* NbW2Mo9 [Immm, #71]: DFT (r2SCAN) minimum optical phonon frequency ω_min at the Γ point (imaginary modes negative) 139.4 cm-1
* LiNbO3-type MgTiO3: PET-OMat-S (machine-learned potential) minimum optical phonon frequency ω_min at the Γ point (imaginary modes negative) 225.7 cm-1, average lattice thermal conductivity at 300 K 9.293 W/(m K), in-plane (⊥ c) lattice thermal conductivity at 300 K 9.360 W/(m K), c-axis component of the lattice thermal conductivity tensor at 300 K 9.159 W/(m K), average κL at 300 K (isotopically pure) 9.379 W/(m K) [measured: MgTiO3 (R-3): thermal conductivity 6.7 W/(m K) (ceramic, 298 K, 1.7% porosity), thermal conductivity 7.53 W/(m K) (commercial dielectric ceramic grade)]
* BaCu2GeS4 [P3121, #152], +1.6% (0001) biaxial strain: DFT (r2SCAN) minimum optical phonon frequency ω_min at the Γ point (imaginary modes negative) 47.43 cm-1, average electronic part of the relative permittivity 7.054, n∞ (orientational average) 2.656
* α-As2Te3, +2% (001) biaxial strain: r2SCAN+D3(BJ) minimum optical phonon frequency ω_min at the Γ point (imaginary modes negative) 39.02 cm-1